Computed values

Within PET-OMat-S (machine-learned potential), Zr2SnPtS8 (C2/m) (remark: doubtful: it includes the strain energy of another functional's geometry) is found to have an energy of mixing from ZrPtS4 and ZrSnS4 in the P2/m structure of 0.780 meV/atom.